DFT results

ZrSrTe4 (Cmcm)
functional: r2SCAN+rVV10
plasma energy: 2.76 eV
rms electron group velocity at EF: 4.70 ×10⁵ m/s
ρλ: 42.5 ×10⁻¹⁶ Ω m²
smallest intraband plasma frequency: 0.99 eV
maximum Drude plasma frequency: 4.52 eV
resistivity–mean free path product along the best axis: 19.8 ×10⁻¹⁶ Ω m²

Zn2CrO4 (Imma)
functional: r2SCAN+U
magnetic moment: 0.29 μ_B/atom

Co2P2O7·2H2O (P21/c)
functional: r2SCAN+U
bulk modulus: 73 GPa

C18H18ClNO (P-1)
functional: r2SCAN+rVV10
mean C Bader volume: 10.2 Å³
mean H Bader volume: 6.2 Å³
mean O Bader volume: 16.3 Å³
mean N Bader volume: 13.7 Å³
mean Cl Bader volume: 30.2 Å³